[HSE06//r2SCAN+rVV10] HF/SiO₂(0001) (α-quartz, 3.5 molecules nm⁻² adsorbed on the clean siloxane-bridged surface), cell area 1.44 nm² (remark: a rebuilt layer, which a real surface needn't reach): shift of the vacuum level from the unmodified surface, relative to the potential deep in the slab = -0.35 eV
[r2SCAN ΔSCF] monoclinic HfO₂ in P2₁/c, Sn dopant on a Hf site complexed with a native O interstitial, charge +2, atom: Hf with 8 O at 2.04 to 2.26 Å, 2.3 Å from the defect (remark: such values missed their lab check, which had only other elements; the frozen core may make Hf's shifts 10 to 20% too large): Hf 4f core-level shift relative to the perfect crystal = 0.72 eV, initial-state Hf 4f binding-energy shift with respect to the pristine crystal = 0.74 eV, core-hole screening component of the hafnium 4f XPS chemical shift vs. the defect-free crystal = -0.02 eV
[transition-state theory on HSE06-D3(BJ)//r2SCAN+rVV10] NH₂/NH-terminated β-Si₃N₄(0001) (6.0 NH₂ nm⁻², 6.0 NH nm⁻²), reaction N-AlEt2* + NH3 → N-AlEt(NH2)* + C2H6 (co-reactant's ligand exchange; following N-H* + AlEt3 → N-AlEt2* + C2H6; the grafted Al is bonded to one N and two NH2 of the surface), surface supercell of 1.50 nm² (remark: r2SCAN+rVV10 missed its lab check on barriers; a higher saddle may lie on the way; a lower path may exist): log10 of the rate in s⁻¹ per unoccupied site for gas-phase reactant at 1 Torr crossing the barrier at 100 °C = -16.3, log10 of the rate in s⁻¹ per unoccupied site for gas-phase reactant at 1 Torr crossing the barrier at 200 °C = -12.4, log10 of the rate in s⁻¹ per unoccupied site for gas-phase reactant at 1 Torr crossing the barrier at 300 °C = -9.8, log10 of the rate in s⁻¹ per unoccupied site for gas-phase reactant at 1 Torr crossing the barrier at 400 °C = -8.0, log10 k_ads→TS (k in s⁻¹) at 100 °C = -10.3, log10 k_ads→TS (k in s⁻¹) at 200 °C = -5.6
[ωB97M(2) with measured sublimation enthalpies] reaction Ru(C6H6)(chd)(g) → Ru(s) + chd(g) + C6H6(g), chd: 1,3-cyclohexadiene (remark: the same calculation in ωB97M-V missed its lab check): enthalpy change of the reaction at 298 K = -0.22 eV
[r2SCAN with semicore states] InGaZnO₄ quenched into the amorphous state at 270 K ps⁻¹, O atom (bonded to 1 In and 3 Zn at 1.94 to 2.16 Å), non-defective cell, melt-quench realization 8 (remark: such values missed their lab check; a learned potential made the glass): ¹⁷O quadrupole coupling C_Q (eQV_zz/h) = 3.31 MHz
[optB88-vdW//rev-vdW-DF2] CH₃NH₂* dissociation to CH₃NH* + H* at the (111) surface of rhodium (remark: the same calculation in rev-vdW-DF2 missed its lab check): energy barrier for the surface reaction from the adsorbed initial state = 1.36 eV, transition-state energy referenced to the vapour-phase reactant = 0.00 eV
[harmonic transition-state theory on r2SCAN+rVV10//rev-vdW-DF2] decomposition of adsorbed Ta(NH)Cl₃ to adsorbed Ta(NH)Cl₂ and adsorbed Cl on the nitrogen-terminated (10-11) face of ε-TaN (remark: the same calculation in rev-vdW-DF2 missed its lab check on barriers; no saddle, as the path falls straight to the products): log10 kf(200 °C) in s⁻¹ = 13.0, log10 kf(300 °C) in s⁻¹ = 13.1, log10 kf(400 °C) in s⁻¹ = 13.1, lg(k_rev/s⁻¹) at 300 °C, site-normalised, unit coverages = 3.4
[DFT (r2SCAN)] amorphous Ga-Zn-O with Ga:Zn = 1:1, Ga atom (bonded to 4 O; to 5 O without the defect; 3.98 Å from the defect) at interstitial H (charge -1; as H on metal; nearest metals Zn at 1.7 Å, Zn at 1.9 Å, Zn at 2.3 Å, Zn at 2.8 Å and Zn at 3.0 Å) (remark: not checked against measurements; a learned potential made the glass; usually not the lowest form at this charge; includes a lasting rearrangement of the glass; without the cell's charged background, about 0.2 eV higher per unit of positive charge; with the core hole its sign may differ): Ga 1s XPS binding energy shift (initial-state approximation) referenced to the mean of all Ga sites in the defect-free film = 0.15 eV, defect-induced initial-state shift in the Ga 1s binding energy of the same atom = 0.05 eV
[r2SCAN+rVV10] Gd-doped wurtzite Ga₀.₇₅Sc₀.₂₅N with Gd on 16.7% of cation sites, zero stress, single Ga₂₈Sc₁₂Gd₈N₄₈ SQS, lowest-energy unconstrained switching path found, 48 f.u. reversed (remark: not checked against measurements): energy barrier to polarisation reversal, ΔEb = 60.2 meV per formula unit
[rev-vdW-DF2] an adlayer of atomic Ti on Si-terminated C49-TiSi2(021) (axes a < c < b), 1.36 nm² cell (remark: not checked against measurements): ΔEf per adsorbate at 0.7 nm^-2 vs. Ti(s), mean = -0.47 eV, ΔEf per adsorbate at 3.7 nm^-2 vs. Ti(s), mean = -0.28 eV, ΔEf per adsorbate at 18.4 nm^-2 vs. Ti(s), mean = -0.07 eV
[PBE0-D3(BJ)] gas-phase reaction Sn(NEtMe)4 + H2S → Sn(NEtMe)3(SH) + HNEtMe (remark: not checked against measurements; the reactants first form a complex; the barrier from the reactants' complex may be much higher): apparent enthalpy barrier of the single step at 298 K, relative to infinitely separated reactants = -19.7 kJ mol⁻¹, single-step activation entropy from isolated reactants at T = 298 K, p = 1 bar = -158 J/(mol K)
[r2SCAN + SOC] Nb₂B₃ in Cmcm (remark: not checked against measurements): Sharvin conductance per unit area through the (001) plane = 0.805 ×10¹⁵ S/m², Sharvin conductance per unit area through the (100) plane = 0.708 ×10¹⁵ S/m², Sharvin conductance per unit area through the (010) plane = 0.558 ×10¹⁵ S/m², Sharvin conductance per unit area through the (110) plane = 0.705 ×10¹⁵ S/m², Sharvin conductance per unit area through the (101) plane = 0.729 ×10¹⁵ S/m², Sharvin conductance per unit area through the (011) plane = 0.802 ×10¹⁵ S/m²
[ωB97M-V/C-PCM//B3LYP-D4] aqueous cleavage of the Si-N bond of Si(OH)2-NH in the ring Si(OH)2NH(SiH2NH)3 (a cluster model of silicon nitride) by water, associative mechanism, in pure water, 3 extra water molecules treated explicitly (remark: this method missed its lab check; a lower path may exist; ωB97M-V's Si-N barriers are far below those from measured etch rates): Δ‡G at 25 °C (greatest increase from the reactants or any preceding local minimum) = 89.8 kJ mol⁻¹, decadic logarithm of the Eyring–Polanyi rate per bond in s⁻¹ at 25 °C in neat water = -2.9
[RPBE ΔSCF on r2SCAN+rVV10 geometries] bare (111)-oriented copper surface, F atom (bonded to Mo, and to Cu of the surface; one of 3 alike) of intact adsorbed MoF6, θ = 1.14 nm⁻² (remark: its lab check passed, but had no case like this): binding energy Eb of the fluorine 1s level with respect to the Fermi energy after calibration to one experimental line = 683.66 eV
[PBE0-D3(BJ)//ωB97X-D3(BJ)] the gas-phase dissociative ionization e⁻ + SnH2Cl2 → SnH2Cl⁺ + Cl + 2 e⁻ (remark: not checked against measurements): thermochemical onset at 0 K = 11.70 eV
[rev-vdW-DF2] Co(acac)2 adsorbed on Al/Co-terminated CoAl(110) precovered with 5.0 CH3 per nm², 1.6 nm² cell, acac: acetylacetonate (remark: this method missed its lab check on clean surfaces; it binds differently on the clean surface): ΔΔE_ads vs. clean surface (positive = weaker binding) = 1.71 eV
[LAK + Landauer transport] (011)-twinned MnP-type NiSi with Si replaced by Al at the twin boundary, solute coverage of 3.01 nm⁻² (remark: the same calculation in r2SCAN missed its lab check on pure metals' clean boundaries; the solute hardly binds there; the solute's site lies off the boundary plane; may not be converged): excess specific resistance relative to the clean boundary = 0.5 fΩ m², Sharvin-corrected specific resistance = 2.39 fΩ m², average electron reflection coefficient = 57.2 %, Landauer–Büttiker conductance per unit area = 0.2393 ×10¹⁵ S/m²
[a collision-limit estimate on ωB97M-V//PBE0-D3(BJ)] gas-phase reaction Mn(thd)2 → Mn(thd) + thd, thd: 2,2,6,6-tetramethyl-3,5-heptanedionato (remark: not checked against measurements): log10(k∞,max/s⁻¹) at 200 °C = -29.1, log10(k∞,max/s⁻¹) at 300 °C = -20.2, log10(k∞,max/s⁻¹) at 400 °C = -14.0
[RPBE//rev-vdW-DF2] reaction Ti(C6H6)2(g) + 1/2 [Al(N(CH3)2)3]2(g) + 33/2 H2(g) → TiAl(s) + 3 CH3NCH2(g) + 12 CH4(g) (remark: this method missed its lab check, putting depositions too far uphill): ZPE-uncorrected reaction energy (electronic energies only) = -11.32 eV, ΔrG at 200 °C, pi = 1 bar for every gas = -8.82 eV, ΔrG at 300 °C, pi = 1 bar for every gas = -8.76 eV, ΔrG at 400 °C, pi = 1 bar for every gas = -8.64 eV
[ωB97M-V//ωB97X-D3(BJ)] the gas-phase dissociative ionization e⁻ + InMeCl2 → InCl2 + CH3⁺ + 2 e⁻ (remark: not checked against measurements): thermochemical onset at 0 K = 12.44 eV
[r2SCAN+rVV10] bare Mo(110), reaction IiPr → C9H15N2* + H* (by C-H scission; IiPr = 1,3-diisopropylimidazol-2-ylidene), 1.12 nm² cell: dTS(C–H) of the bond cleaved in the reaction = 1.51 Å, lower limit on the imaginary-mode wavenumber at the TS = 1098 cm⁻¹, zero-point correction to the activation energy measured from the separated reactants = -0.24 eV
[RPBE-D3(0) on r2SCAN+rVV10 geometries] one CO molecule on free-standing monolayer h-BN with a triangular nine-atom hole (six B and three N) whose 9 rim atoms each carry one H (remark: r2SCAN+rVV10 missed its lab check on the few such cases measured): adsorption energy (in its physisorption well on the way in, negative if bound) = -0.202 eV, ΔE (in-pore well, vs. free gas) = -0.204 eV, adsorption energy (in its physisorption well on the way out, negative if bound) = -0.119 eV
[DFT (r2SCAN)] Si substituting for Al at the coincidence interface of Al₃Sc(111) with Ta-terminated WC-type TaN(0001), most stable solute position, Γ = 1/0.87 atoms/nm², 1:4 interface supercell, twisted by 0°, TaN lattice strained -1.6% and -1.6% (remark: an idealized interface, with no sites tried inside the TaN): shortest Si-Ta distance from the solute = 2.74 Å, shortest Si-Al distance from the solute = 2.80 Å, shortest Si-Sc distance from the solute = 2.86 Å, shortest Si-N distance from the solute = 3.66 Å, Voronoi polyhedral volume of the Si solute atom = 17.2 Å^3
[HSE06 on r2SCAN geometries] amorphous indium gallium zinc oxide with an atomic ratio of In:Ga:Zn = 2:1:1, Ga atom (bonded to 4 O at 1.82 to 1.90 Å), non-defective cell, melt-quench realization 4 (remark: such values missed their lab check; a learned potential made the glass): C_Q (e²qQ/h) of ⁷¹Ga = 21.8 MHz
[B2GP-PLYP-D3(BJ)//ωB97X-D3(BJ)] the gas-phase dissociative ionization e⁻ + GaCl2(Me-amd) → GaCl2⁺ + Me-amd + 2 e⁻, Me-amd: N,N'-dimethylacetamidinato (remark: not checked against measurements): thermochemical onset at 0 K = 12.45 eV
[ωB97M-V//ωB97X-D3(BJ)] gas-phase dissociative electron attachment e⁻ + TaCl5(PMe3) → TaCl4(PMe3) + Cl⁻ (remark: not checked against measurements): thermochemical onset at 0 K = 0.01 eV
[a collision-limit estimate on CCSD(T)//PBE0-D3(BJ)] the gas-phase reaction Ti(MeCp)(OH)3 → Ti(MeCp)(OH)2 + OH (remark: not checked against measurements): log10(k∞,max/s⁻¹) at 200 °C = -26.3, log10(k∞,max/s⁻¹) at 300 °C = -18.6, log10(k∞,max/s⁻¹) at 400 °C = -13.2
[r2SCAN + Boltzmann transport with electron-phonon scattering] MgHg2 in I4/mmm (remark: this method missed its lab check on Hall coefficients for a constant mean free path): ordinary Hall coefficient for B ∥ a and ωcτ ≪ 1 at 295 K (RH < 0 for electrons) = -1.35 ×10⁻¹⁰ m³/C, RH (ordinary, B → 0, B ∥ c, T = 295 K, negative if electron-like) = -1.90 ×10⁻¹⁰ m³/C, ordinary ⟨RH⟩ (295 K, B → 0, orientation average) = -1.53 ×10⁻¹⁰ m³/C, phonon-limited Hall mobility at 295 K from direction-averaged transport coefficients = 9.8 cm² V⁻¹ s⁻¹
[r2SCAN with semicore states] amorphous In₂O₃, O atom (bonded to 3 In at 2.08 to 2.38 Å), non-defective cell, melt-quench realization 4 (remark: such values missed their lab check; a learned potential made the glass): ¹⁷O quadrupole coupling C_Q (eQV_zz/h) = 3.94 MHz
[ωB97X-D3(BJ)] gaseous Nb(NtBu)Cl, name: (tert-butylimido)chloroniobium: stockholder (Hirshfeld) charge on Nb = 0.53 e, Hirshfeld (stockholder) charge of the t-BuN moiety = -0.24 e, stockholder (Hirshfeld) charge on Cl = -0.29 e, unpaired spin population on niobium from Hirshfeld analysis = 1.98, Hirshfeld ρ_spin(NtBu) = -0.03, unpaired spin population on chlorine from Hirshfeld analysis = 0.06
[DD-r2SCAN] diamond cubic Si in Fd-3m, Pt on Si's site, in its lowest form at each charge (remark: the spin is unsure): V_rel (q = -1, EF = VBM) = -1.8 Å^3, trace of the relaxation volume tensor for q = -1, EF at the CBM = 0.9 Å^3, lower bound over defect orientations of the formation energy change per unit tensile biaxial strain in the (001) plane, charge -1, Fermi level at VBM = -108 meV/%, (dE_f/dε_∥)_max over orientations, (001) biaxial strain, tension positive, q = -1, EF = E_VBM = 75 meV/%, lowest slope of formation energy vs. tensile strain among defect orientations, uniaxial stress along [110], charge -1, Fermi level at the valence band maximum = -97 meV/%, upper limit over orientations of the formation energy vs. tensile strain slope, uniaxial stress along [110], charge -1, Fermi energy at the valence band edge = 35 meV/%
[B3LYP-D4/C-PCM with no outer waters] neutral complex [VF₂(H₂O)₄] in water, octahedral coordination, spin quartet: O–H bond length of the H with the most positive partial charge = 0.970 Å, E_ZPE = 260.4 kJ mol⁻¹, coordination number of vanadium = 6